Calculated properties

| compound | symmetry | theory | remark | result |
|---|---|---|---|---|
| Co3IrNi | Cm | GGA-PBEsol | - | excess enthalpy over a mechanical mixture of I4/m Ir4Ni and I4/m Co4Ni 25.34 meV per atom; isotropic Poisson ratio (VRH) 0.280; isotropic aggregate VP 5.576 km/s; polycrystalline shear wave velocity 3.081 km/s; Debye temperature from elastic constants 457.0 K |
| CoIr3Ni | Cm | HSE06 | doubtful | excess enthalpy over a mechanical mixture of I4/m Ir4Ni and I4/m Co4Ni -65.20 meV per atom |